DFT results

Sr₂Pd₂Sn in C2/c, monoclinic; DFT-r2SCAN; principal EFG component Vzz at the Sr site: 5.37 ×10²¹ V/m²; electric field gradient asymmetry η at the strontium nucleus: 0.95; Sr quadrupolar coupling magnitude: 39.6 MHz; highest-frequency Sr NQR line: 6.09 MHz; principal EFG component Vzz at the Pd site: 12.1 ×10²¹ V/m²; electric field gradient asymmetry η at the palladium nucleus: 0.30
TeSe in Fm3̄m, cubic; r²SCAN+rVV10; average Te Bader charge: 0.29 e; average Se Bader charge: -0.29 e
Y2Pt3AuSi4 in P-4m2; DFT-r2SCAN; formation energy from the elements: -1.04 eV/atom
MgMnSnO₄ in Imma, orthorhombic; r²SCAN+U shifted to the HSE06 gap; long-wavelength refractive index: 1.86; high-frequency dielectric constant: 3.47; 589 nm refractive index: 1.90; long-wavelength Δn: 0.039; optical birefringence at 589 nm: 0.041; νd: 24
Rb2Np3O8(TeO3)2 in P-1; r²SCAN+U; average Rb Bader charge: 0.90 e; average Np Bader charge: 2.90 e; average Te Bader charge: 2.38 e; average O Bader charge: -1.09 e
Y₂Zn₁₇ in R3̄m, rhombohedral; DFT-r2SCAN; absorptive part of the interband relative permittivity at 0.5 eV: 92; absorptive part of the interband relative permittivity at 0.75 eV: 65; absorptive part of the interband relative permittivity at 1 eV: 42; absorptive part of the interband relative permittivity at 1.25 eV: 29; absorptive part of the interband relative permittivity at 1.5 eV: 28; absorptive part of the interband relative permittivity at 2 eV: 28
La2RhAu3Ga4 in P-4m2; DFT-r2SCAN; shear modulus: 28.8 GPa; E-modulus: 79.1 GPa; Poisson's ratio σ: 0.38; calculated density: 10.2 g/cm^3; bulk modulus −V(∂P/∂V): 106 GPa; elastic anisotropy (universal index): 1.3
Hf2ZrNi4As4 in Pm; DFT-r2SCAN; PDOS(EF) of hafnium 5d orbitals per eV per atom of Hf: 0.23; PDOS(EF) of zirconium 4d orbitals per eV per atom of Zr: 0.24; PDOS(EF) of nickel 3d orbitals per eV per atom of Ni: 0.17; PDOS(EF) of arsenic 4s orbitals per eV per atom of As: 0.006; PDOS(EF) of arsenic 4p orbitals per eV per atom of As: 0.064
Zr5Al2C3 in R-3m; DFT-r2SCAN; unscreened intraband plasma energy: 3.55 eV; smallest principal value of unscreened ħω_p: 1.54 eV; lowest plasmon excitation energy: 16.77 eV; fraction of incident sunlight absorbed by an opaque specimen: 50 %; visible transmittance T_vis at a film thickness of 10 nm: 31 %; spectral width of the indefinite-permittivity range: 0.00 eV
ZrTa₂B₆ in P6/mmm, hexagonal; DFT-r2SCAN; unscreened intraband plasma energy: 7.73 eV; smallest principal value of unscreened ħω_p: 7.62 eV; lowest plasmon excitation energy: 22.77 eV; quasi-static Q_LSPR (−ε1/ε2) at 633 nm: 0.77; fraction of incident sunlight absorbed by an opaque specimen: 29 %; visible transmittance T_vis at a film thickness of 10 nm: 32 %
SrTe₂O₅ in P2₁/c, monoclinic; DFT-r2SCAN; Bader volume averaged over Sr sites: 17.3 Å³; Bader volume averaged over Te sites: 22.1 Å³; Bader volume averaged over O sites: 17.4 Å³
Ca6Pd5Sn in Immm; DFT-r2SCAN; plasma energy ħω_p: 3.38 eV; rms Fermi velocity ⟨v_F²⟩^(1/2): 4.78 ×10⁵ m/s; ρλ: 22.6 ×10⁻¹⁶ Ω m²; minimum unscreened plasma frequency: 3.01 eV; largest intraband plasma frequency: 3.94 eV; electrical resistivity times electron mean free path (ρ·λ) for transport along the best axis: 20.3 ×10⁻¹⁶ Ω m²
Na₂Ca₃Cl₈ in C2/m, monoclinic; r²SCAN+rVV10; B/G: 3.03; longitudinal sound velocity vL: 3.43 km/s; transverse acoustic velocity: 1.64 km/s; average acoustic velocity: 1.85 km/s; Debye temperature: 183 K; κph,min: 0.41 W/(m·K)
SrMgAu₁₁ in C2/m, monoclinic; DFT-r2SCAN; first-neighbor distance r(Mg–Au): 2.73 Å; dNN(Au–Au): 2.76 Å; first-neighbor distance r(Sr–Au): 3.29 Å
Sc₅TiIn₆ in Immm, orthorhombic; DFT-r2SCAN; electronic DOS at the Fermi energy: 0.48 per eV per atom
Pd4Pt4Sn in I4/mmm; DFT-r2SCAN; plasma energy ħω_p: 5.43 eV; rms Fermi velocity ⟨v_F²⟩^(1/2): 4.08 ×10⁵ m/s; ρλ: 7.96 ×10⁻¹⁶ Ω m²; minimum unscreened plasma frequency: 5.18 eV; largest intraband plasma frequency: 5.90 eV; electrical resistivity times electron mean free path (ρ·λ) for transport along the best axis: 6.77 ×10⁻¹⁶ Ω m²
TaPt₇ in C2/m, monoclinic; DFT-r2SCAN; shear modulus: 93.3 GPa; E-modulus: 251 GPa; Poisson's ratio σ: 0.35; calculated density: 20.8 g/cm^3; bulk modulus −V(∂P/∂V): 274 GPa; elastic anisotropy (universal index): 0.53
C20H14F4I2N4O2 in P-1; r²SCAN+rVV10; slope of Eg versus pressure: -144 meV/GPa; computed slope of Eg versus the natural logarithm of volume: 1.58 eV; computed dE_g^dir/d ln V: 1.47 eV; bulk modulus −V(∂P/∂V): 10.9 GPa
Sr₂DyMoO₆ in P2₁/c, monoclinic; r²SCAN+U shifted to the HSE06 gap; long-wavelength refractive index: 2.19; high-frequency dielectric constant: 4.79; 589 nm refractive index: 1.71; long-wavelength Δn: 0.039; optical birefringence at 589 nm: 0.529; energy at which direct absorption first reaches 1 per micrometre: 1.79 eV
Co₇Ni in Fm3̄m, cubic; DFT-r2SCAN; average volume per atom: 10.8 A^3/atom
BaNd₂Sc₂O₇ in P4₂/mnm, tetragonal; DFT-r2SCAN; Bader volume averaged over Ba sites: 22.7 Å³; Bader volume averaged over Nd sites: 16.9 Å³; Bader volume averaged over Sc sites: 8.1 Å³; Bader volume averaged over O sites: 14.1 Å³
Rb₂LiEuBr₆ in Fm3̄m, cubic; r²SCAN+rVV10; average Rb Bader charge: 0.89 e; average Li Bader charge: 0.91 e; average Eu Bader charge: 1.85 e; average Br Bader charge: -0.75 e
Y4Rh2Au in R-3m; DFT-r2SCAN; absorptive part of the interband relative permittivity at 3 eV: 9.9; absorptive part of the interband relative permittivity at 5 eV: 9.2
Y₆In₅Al in Cmmm, orthorhombic; DFT-r2SCAN; electronic DOS at the Fermi energy: 0.46 per eV per atom
La₂Pd₂Ga₃ in C2/m, monoclinic; DFT-r2SCAN; bulk modulus K: 83 GPa
La12SnGe5 in Immm; DFT-r2SCAN; largest magnetic moment from the spin density integrated over an atomic sphere: 0.25 μB
SnS2 in I-42d; r²SCAN+rVV10; Bader volume averaged over Sn sites: 18.4 Å³; Bader volume averaged over S sites: 31.3 Å³
Y₅Sb₂Te₂ in Cmce, orthorhombic; r²SCAN+rVV10; ρλ along the worst axis: 41.6 ×10⁻¹⁶ Ω m²; current spin polarisation P: -11 %
AgS₂O₆F₂ (silver(II) fluorosulfate) in P1̄, triclinic; r²SCAN+rVV10; m*_DOS,h: 7.2 m_0; Nv at 300 K: 4.9e+20 cm⁻³; ΔE to next VB (same spin): 0.01 eV
Cs₂NpSnTe₄ in P2/m, monoclinic; r²SCAN+rVV10; net spin moment: 0.00 μ_B/atom
Sr₆AgAu₅ in Cmmm, orthorhombic; DFT-r2SCAN; average Sr Bader charge: 1.34 e; average Ag Bader charge: -1.05 e; average Au Bader charge: -1.40 e
Ba₆IrPdAg₂ in R3, rhombohedral; DFT-r2SCAN; formation energy from the elements: -0.25 eV/atom